First-principles data

According to r2SCAN, SrCu₂(BO₃)₂ [I-42m] (remark: without LO-TO splitting) has a top zone-centre optical mode of 1380 cm^-1.
At the r2SCAN level, CsH₃P₂O₆ [P-1] (remark: without LO-TO splitting) shows a top zone-centre optical mode of 2876 cm^-1.